Simulation summary

Compound & Symmetry & Functional & Electronic density of states near the Fermi level (within about 0.2 eV) [states/eV per atom] \\
\hline
FePt2Ga & I4/mmm & hybrid DFT (HSE06) & 0.226 \\
In5PAs4 & I4/mmm & r2SCAN+SOC & 0.503 \\